PBEsol predicts that Pt5Zn [C2/m, monoclinic] has an energy of formation of -0.22 eV/atom.

r²SCAN predicts that Br2ClCsIn2 [I4/mmm, tetragonal] has an energy of formation of -1.27 eV/atom.

HSE06 predicts that Au2Sc3Zn [P4/mmm, tetragonal] has an energy of formation of -0.71 eV/atom.

r²SCAN predicts that Ba3OSSe3Si [Cm, monoclinic] has an energy of formation of -2.09 eV/atom.

rev-vdW-DF2 gives RbSeTeY [R3m, rhombohedral] an energy of formation of -1.61 eV/atom.

PBEsol gives BCaPt3 [P4mm, tetragonal] an energy of formation of -0.70 eV/atom.

rVV10 predicts that FGaSe [C2/m, monoclinic] has an energy of formation of -1.42 eV/atom.

PET-OMat-S (machine-learned potential) predicts that BGaLi2S4 [I-4, tetragonal] has an energy of formation of -0.91 eV/atom.

r2SCAN+rVV10+SOC predicts that GeSSc4Te6 [P-3m1, trigonal] has an energy of formation of -1.24 eV/atom.

optPBE-vdW predicts that RbKN2F [C2/m] has an energy of formation of -1.30 eV/atom.

r2SCAN+D3(BJ) predicts that PtGe3S4Se2Te2 [P1] has an energy of formation of -0.27 eV/atom.

LDA predicts that ordered Ba0.5Sr0.5Fe2PAs [Amm2, orthorhombic] (remark: doubtful: it includes the strain energy of another functional's geometry) has an energy of formation of -0.83 eV/atom.

LDA predicts that HgSe5Sn4 [I4/m, tetragonal] (remark: doubtful: it includes the strain energy of another functional's geometry) has an energy of formation of -0.36 eV/atom.

SCAN+rVV10 gives ordered Ga0.25Al0.75P0.5As0.5 [Pmm2, orthorhombic] an energy of formation of -0.59 eV/atom.

PBEsol gives AlAuTa [P63/mmc, hexagonal] an energy of formation of -0.23 eV/atom.

r2SCAN+rVV10 gives CrCu2S4 [P-42m, tetragonal] an energy of formation of -0.49 eV/atom.

LDA gives HgOScSe [C2/m, monoclinic] an energy of formation of -1.99 eV/atom.

BEEF-vdW predicts that MgCdSTe [R3m] has an energy of formation of -0.85 eV/atom.

PBEsol gives CaGaPdSr [Amm2, orthorhombic] an energy of formation of -0.54 eV/atom.

PBEsol predicts that Li3PS4 (lithium thiophosphate) [P-43m, cubic] has an energy of formation of -0.95 eV/atom.

MACE-MPA-0 (machine-learned potential) gives Pt2Ru [Cmcm, orthorhombic] an energy of formation of 0.06 eV/atom.

rev-vdW-DF2 gives Ag2AuPd2Sn [P1, triclinic] an energy of formation of -0.22 eV/atom.

vdW-DF-cx gives NbCo2Sn [Fm-3m] an energy of formation of -0.12 eV/atom.

AM05 gives Au3Hf2Pd [P4mm, tetragonal] (remark: doubtful: it includes the strain energy of another functional's geometry) an energy of formation of -0.71 eV/atom.